{"compound": "AgCu2Al2", "space_group": "P4/mbm", "system": "(100) surface, 10.7 Å film", "method": "r²SCAN", "E_vac − EF [eV]": 4.49}
{"compound": "Ti6CoCu5", "space_group": "Cmm2", "system": "(010) surface, 6.5 Å film", "method": "optPBE-vdW", "remark": "doubtful: it includes the strain energy of another functional's geometry", "surface energy [J m-2]": 1.76}
{"compound": "Mg2ZrRh", "space_group": "P4mm", "system": "(110) surface, thickness t = 9.2 Å", "method": "rMS-RPBEl", "remark": "doubtful: it includes the strain energy of another functional's geometry", "surface energy [J m-2]": 1.18}
{"compound": "BaMgAsH", "space_group": "P3m1", "system": "(11-20) surface, thickness t = 9.0 Å", "method": "PBEsol", "conduction band minimum below the vacuum level [eV]": 2.67}